Hf(NEtMe)4 adsorbed on bare Ti(0001), coverage 0.64 per nm², intact
functional: r²SCAN+rVV10
remark: the slab's magnetism is unchecked; the slab's magnetism is probably much exaggerated; at best metastable, as a reacted form is lower in r2SCAN+rVV10
shortest bond from adsorbate Hf to surface Ti: 2.87 Å
shortest bond from adsorbate C to surface Ti: 2.49 Å
shortest bond from adsorbate N to surface Ti: 2.14 Å
shortest bond from adsorbate H to surface Ti: 2.06 Å
largest Hf-N bond length change upon adsorption: 0.226 Å
largest C-H bond length change upon adsorption: 0.099 Å